Calculated properties

According to DFT (r2SCAN), the (110) surface of VMn2As in Fm-3m (4.0 Å film) (remark: doubtful) has a N(E) within ~0.2 eV of EF of 0.422 states/eV per atom, a spin polarisation in the vicinity of the Fermi level of -28.83 % and a highest spin moment of any atom of 3.375 Bohr magnetons.

According to PET-OMat-S (machine-learned potential), MgLaCu2Al in #119 has a Hill shear modulus of 17.06 GPa, a modulus of elasticity (Hill average) of 47.17 GPa, a single-crystal elastic constant C11 of 75.69 GPa, a single-crystal elastic constant C12 of 64.56 GPa, a single-crystal elastic constant C13 of 58.23 GPa and a single-crystal elastic constant C33 of 88.57 GPa.

At the hybrid DFT (HSE06) level, Y3Co2 in #164 shows a theoretical bandgap of 0.0 eV.

At the r²SCAN+rVV10 level, Ba_K in K2CN2 (potassium cyanamide) in #12 (1/14 substitution) shows a theoretical largest energy gap near the Fermi level of 3.640 eV and a theoretical energy gap between occupied and unoccupied states of 0.000 eV.

At the SevenNet-0 (machine-learned potential) level, Bi_i^0 in La4BiAsSe2 in #10 (32-atom cell, μi = μi(pure element)) shows a formation enthalpy of 2.2 eV.

At the HISS level, V3FeN in #63 shows a theoretical bandgap of 0.0 eV.

At the DFT (PBEsol) level, a (001) film of WAl (about 12 Å thick ({100} on the underlying cubic axes), with Si for the outermost Al) shows a N(E) within ~0.2 eV of EF of 0.406 states/eV per atom.

According to hybrid DFT (HSE06), CoTeI in P21/m (remark: doubtful: it includes the strain energy of another functional's geometry) has a heat of formation of -0.3 eV atom⁻¹.

According to PBEsol+DMFT, Cr_i^0 in SrCr2As2 in #139 (25-site supercell) (remark: not the ground state) has a maximum dynamically screened moment of a d shell in the paramagnetic state of 3.270 Bohr magnetons and a largest unscreened (instantaneous) d-shell local moment of 3.584 Bohr magnetons.

According to DFT (PBEsol), the (001) surface of IrNi2 in I4/mmm (20.6 Å film) has an electron work function of 5.0 eV.

According to HISS+SOC, the (100) surface of Na2TlPO4 in I-42m (5.6 Å film) has a theoretical bandgap of 4.8 eV.

At the hybrid DFT (HSE06) level, V_Se^0 (site 3 of 4) in TlSbSe2 in #1 (32-atom cell, μi = μi(pure element)) (remark: doubtful: it includes the strain energy of another functional's geometry) shows a formation enthalpy of 1.3 eV.

At the rev-vdW-DF2 level, SnGeSeS in Pc shows a volume per atom of 24 Å^3/atom.

At the hybrid DFT (HSE06) level, the (110) facet of Ca5RhPd4 in #123 (5.0 Å thick film) (remark: doubtful: it includes the strain energy of another functional's geometry) shows a surface energy σ of 0.7 J m-2.

According to DFT (r2SCAN), Cu_In^0 in MgCuIn4 in #140 (24-site supercell) has a maximum displacement of a host atom from its unrelaxed position of 1.335 Å.

According to DFT (r2SCAN), Zr3Ni4Bi2Sb2 in #121 has a theoretical bandgap of 0.6 eV.